DFT results

amorphous WO₃ surface (4.1 OH nm⁻²) representing the native oxide on W compared with the amorphous SiO₂ surface (4.1 OH nm⁻²), initial uptake of tricarbonyl(trimethylenemethane)ruthenium after the inhibitor butylphosphonic acid (100 Pa; a full layer wherever it stays), gas-phase precursor at a pressure of 10 Pa | transition-state theory on optB88-vdW//r2SCAN+rVV10 (no better than guessing on published processes) (remark: r2SCAN+rVV10 missed its lab check on sticking probabilities; first steps on ideal surfaces, not a film's selectivity; one patch of a glass that a learned potential made; the limits are for a further step that takes 1 s or no time; the reference surface relaxed to a lower form; the slab has a lower form; this approach missed its lab check on selectivity; uptake on SiO2 may be too high; uptake on oxidised W is rough) | lower end of the estimated range of log10 of the oxidised W versus SiO₂ uptake-rate ratio at 150 °C: 10.8 | lower end of the estimated range of log10 of the oxidised W versus SiO₂ uptake-rate ratio at 250 °C: 6.4 | lower end of the estimated range of log10 of the oxidised W versus SiO₂ uptake-rate ratio at 350 °C: 3.4 | upper limit of log10 of the uptake rate on oxidized W over that on SiO₂ at 150 °C: 13.7 | upper limit of log10 of the uptake rate on oxidized W over that on SiO₂ at 250 °C: 11.2 | upper limit of log10 of the uptake rate on oxidized W over that on SiO₂ at 350 °C: 9.5